{"formula": "reaction HI* → H* + I* on Al-terminated θ-CuAl2(001) precovered with 10.9 F per nm²", "case": "supercell area of 1.46 nm²", "xc": "harmonic transition-state theory on r2SCAN+rVV10//rev-vdW-DF2", "remark": "the same calculation in rev-vdW-DF2 missed its lab check on clean surfaces' barriers; the layer has a lower arrangement that the search missed; the surface itself rearranges; counts from the reactant's rearranged layer; the top may be too high, as its layer is in a higher form than the reactant's; the search may have missed a lower arrangement of the layer; may include a further rebuilding of the surface; any barrier to entering the layer is left out; only an estimate, as no saddle converged", "log10 of the reactive uptake coefficient at 300 °C, excluding site blocking by the layer": -1.7}
{"formula": "the reaction Ru(dmbd)(CO)3* → Ru(dmbd)(CO)2* + CO* on Ru(0001) precovered with 7.5 NH per nm²", "case": "1.59 nm² cell, dmbd: 2,3-dimethylbutadiene", "xc": "harmonic transition-state theory on RPBE//rev-vdW-DF2", "remark": "may be too fast, as any rise to the separated fragments isn't counted", "log10 of the reactive uptake coefficient at 300 °C, excluding site blocking by the layer": -14.0}
{"formula": "Br–H bond scission in adsorbed HBr on Mo(110) with a Br precoverage of 3.6 × 10^14 cm⁻²", "case": "supercell area of 1.12 nm²", "xc": "harmonic transition-state theory on optB88-vdW//rev-vdW-DF2", "remark": "the same calculation in rev-vdW-DF2 missed its lab check on clean surfaces' barriers; any barrier to entering the layer is left out; the saddle is mainly another motion than the bond's breaking", "log10 of the reactive uptake coefficient at 300 °C, excluding site blocking by the layer": 0.0}
{"formula": "the reaction CpH* → (Cp)* + H* on Rh(111) precovered with 7.9 CO per nm²", "case": "1.01 nm² cell", "xc": "harmonic transition-state theory on optB88-vdW//rev-vdW-DF2", "remark": "the same calculation in rev-vdW-DF2 missed its lab check on clean surfaces' barriers; any barrier to entering the layer is left out", "log10 of the reactive uptake coefficient at 300 °C, excluding site blocking by the layer": 0.0}
{"formula": "reaction Ni(tmeda)Cl2* → Ni(CH3N(CH2)CH2CH2N(CH3)CH3)Cl2* + H* on Al/Ni-terminated NiAl(110) precovered with 12.2 Al per nm²", "case": "1.64 nm² cell, tmeda: tetramethylethylenediamine", "xc": "harmonic transition-state theory on RPBE//rev-vdW-DF2", "remark": "only an estimate, as no saddle converged; may be too fast, as any rise to the separated fragments isn't counted; may be bound too weakly, as this method favours another spin", "log10 of the reaction probability per incident gas molecule at 300 °C": -9.5}
{"formula": "SiF₄* dissociation to SiF₃* + F* over F-precovered (14.5 nm⁻²), Si-terminated tetragonal MoSi₂(112)", "case": "supercell area of 1.24 nm²", "xc": "harmonic transition-state theory on r2SCAN+rVV10//rev-vdW-DF2", "remark": "the same calculation in rev-vdW-DF2 missed its lab check on clean surfaces' barriers; the layer has a lower arrangement that the search missed; the surface itself rearranges; counts from the reactant's rearranged layer; the top may be too high, as its layer is in a higher form than the reactant's; may include a further rebuilding of the surface; only an estimate, as no saddle converged", "log10 of the reactive uptake coefficient at 300 °C, excluding site blocking by the layer": -28.3}
{"formula": "the reaction SiCl3OC(CH3)(CHC(CH3)(O))* → SiCl2OC(CH3)(CHC(CH3)(O))* + Cl* on Ni/Si-terminated NiSi(111)", "xc": "harmonic transition-state theory on rev-vdW-DF2", "remark": "this method missed its lab check on barriers; the saddle is mainly another motion than the bond's breaking", "log10 of the reaction probability per incident gas molecule at 300 °C": 0.0}
{"formula": "the reaction Si2H6* → SiH3SiH2* + H* on Si-terminated C54-TiSi2(111) precovered with 8.8 Br per nm²", "case": "1.36 nm² cell", "xc": "harmonic transition-state theory on optB88-vdW//rev-vdW-DF2", "remark": "the same calculation in rev-vdW-DF2 missed its lab check on clean surfaces' barriers; the layer has a lower arrangement that the search missed; the surface itself rearranges; the search may have missed a lower arrangement of the layer; may include a further rebuilding of the surface; the layer is metastable", "log10 of the reactive uptake coefficient at 300 °C, excluding site blocking by the layer": -13.5}
{"formula": "HCHO* → HCO* + H* on Ir(111) already carrying 3.9 × 10¹⁴ CH/cm²", "case": "supercell area of 1.03 nm²", "xc": "harmonic transition-state theory on r2SCAN+rVV10//rev-vdW-DF2", "remark": "the same calculation in rev-vdW-DF2 missed its lab check on clean surfaces' barriers; any barrier to entering the layer is left out; the saddle is mainly another motion than the bond's breaking", "log10 of the reactive uptake coefficient at 300 °C, excluding site blocking by the layer": 0.0}
{"formula": "elementary step CoH(PF₃)₄* → Co(PF₃)₄* + H* on CoAl(110) (Al/Co termination, PF₃ precoverage 1.9 nm⁻²)", "case": "supercell area of 1.6 nm²", "xc": "harmonic transition-state theory on RPBE//rev-vdW-DF2", "remark": "the program warned about an electronic state; may be too fast, as any rise to the separated fragments isn't counted", "log10 of the reactive uptake coefficient at 300 °C, excluding site blocking by the layer": -14.3}
{"formula": "the reaction RuO2* → RuO* + O* on Al-terminated RuAl(100) precovered with 20.5 O per nm²", "case": "1.07 nm² cell", "xc": "harmonic transition-state theory on rev-vdW-DF2", "remark": "this method missed its lab check on clean surfaces' barriers; the layer has a lower arrangement that the search missed; the surface itself rearranges; the layer rearranges into a higher form than its reference, and a lower one may exist; may include a further rebuilding of the surface; no saddle, and the path may rise further", "log10 of the reactive uptake coefficient at 300 °C, excluding site blocking by the layer": -8.4}
{"formula": "the reaction Si2Cl6* → SiCl2SiCl3* + Cl* on Co/Si-terminated CoSi(100)", "xc": "harmonic transition-state theory on RPBE//rev-vdW-DF2", "log10 of the reaction probability per incident gas molecule at 300 °C": -7.4}
{"formula": "decomposition of surface-bound Si₃H₈ to SiH₃SiH₂SiH₂* and H* on Ru/Si-terminated CsCl-type RuSi (110)", "xc": "harmonic transition-state theory on rev-vdW-DF2", "remark": "this method missed its lab check on barriers; the surface itself rearranges; it probably has a faster way to split", "log10 of the reaction probability per incident gas molecule at 300 °C": 0.0}